With RPBE//r²SCAN+rVV10, we obtain for the reaction 1/2 O2(g) → O(surface) on Ge(110)–H (one H per surface Ge) after uptake of 4.4 O per nm² (1.36 nm² cell) (remark: r2SCAN+rVV10 missed its lab check on metals) a mean reaction energy between zero coverage and this coverage of -2.41 eV and an average reaction energy from 1.5 per nm² to this coverage of -2.44 eV.
Calculations on P_Si-V_Si in zircon-type ZrSiO4 (charge -3) with r2SCAN meta-GGA (remark: such values missed their lab check) yield an initial-state O 1s BE shift vs. pristine bulk (one atom at 4.2 Å from the defect center, lower-valued of 2 distinct environments there) of -0.90 eV, an initial-state O 1s core-level binding energy shift relative to the pristine crystal for an atom 4.2 Å from the defect center (higher value of 2 inequivalent site types at that distance) of -0.54 eV and an O 1s binding energy shift relative to defect-free bulk in the initial-state approximation (single atom 4.3 Å from the defect centre) of -0.50 eV.
With r²SCAN+rVV10, we obtain for Hf0.5Zr0.5O2:Sr (6.25 cat%) in the monoclinic P21/c phase with compensating V_O on 3.12% of sites (clamped to the polar phase's (001) plane at 0% biaxial strain, in its own lowest orientation, one quasi-random Hf15Zr15Sr2O62 cell) (remark: not checked against measurements) a total energy difference with respect to the Pca2_1 ferroelectric film of -11.0 meV per formula unit.
With RPBE//rev-vdW-DF2, we obtain for CCCH(O)O on the (100) surface of iridium (remark: the same calculation in rev-vdW-DF2 missed its lab check) a ΔEf (vs. CH4(g), H2O(g), H2(g)) of 6.58 eV.
Calculations on a normal Si-O bond in the near-interface region of SiO2 on the polar faces of 4H-SiC (interface model 4) (1.4 Å into the amorphous SiO2 from interface 1, the Si face, (0001), of 4H-SiC against SiO2, total charge 0, reaction: Si-O + H2O → Si-OH + H-O) with RPBE (remark: one path at one site in one model; not checked against measurements) yield a ΔE‡ (forward) of 1.60 eV, a barrier height for the reverse reaction of 0.51 eV and a reaction energy, ΔE of 1.09 eV.
With RPBE on rescaled r²SCAN geometries, we obtain for a freestanding nanowire (growth direction [100], diameter 0.94 nm) of cubic PtAl2 (platinum dialuminide) (Fm-3m) (24 atoms per repeat, as Al16Pt8) (remark: this method missed its lab check on elements' work functions) a WF of 3.98 eV.
Calculations on Cd_Ga-Zn_Ga in hexagonal gallium(III) nitride (charge 0, spin 1, about C1 symmetry, nucleus: Zn with 4 N at 2.00 to 2.02 Å, part of the defect, 2.02 Å from the atom with the most spin) with r²SCAN on HSE06 geometries (remark: the isotropic part lacks core polarization) yield an isotropic hyperfine coupling constant of ⁶⁷Zn of -18.4 MHz and a b(⁶⁷Zn) (hyperfine convention A∥ = a + 2b) of -2.56 MHz.
Calculations on N_i-V_Al in monoclinic intermetallic CuAl (C2/m) (vacancy on the 4i Al site whose nearest neighbor is Cu at 2.50 Å, cell with β = 125°) with DFT (PBEsol) (remark: not checked against measurements; a lower pair with a displaced host atom isn't counted; only metastable, as the same atoms are lower as a pair) yield an E_f − E_f,min for N sites, Cu-rich limit bounded by zero native defect formation energy of 1.77 eV, an E_f − E_f,min for N sites, Al-rich limit bounded by zero native defect formation energy of 2.70 eV and a formation energy above that of the most favorable N site, for chemical potentials at the middle of their allowed range of 2.24 eV.